Computed values

According to LAK on r2SCAN geometries, an In atom (neighbours O at 2.06, 2.13, 2.18, 2.21, 2.22 and 2.33 Å; nearest metal Ga at 3.02 Å; 3.66 Å from the defect) at an O vacancy holding one H (charge 0; as H on metal; the missing O was bonded to 3 In and 1 Ga; nearest metals Ga at 1.9 Å, In at 2.6 Å, In at 2.6 Å, In at 3.2 Å and Ga at 3.2 Å) in low-density a-InGaZnO4 model with ρ = 5.53 g·cm⁻³ (remark: a learned potential made the glass; this form is never the stable one in HSE06) has a net s spin on the atom (in its PAW sphere) of 0.001 electrons, a net p spin on the atom (in its PAW sphere) of 0.001 electrons and a net d spin on the atom (in its PAW sphere) of 0.001 electrons.